First-principles data

CuPt-type InAlP2, -3.6% biaxial strain parallel to (0001), zero out-of-plane strain by DFT (PBEsol) => average distance from each atom to its closest neighbor 2.358 Å, shortest Al–neighbor distance in the first coordination shell 2.317 Å, maximum first-shell Al–neighbour separation r_max 2.350 Å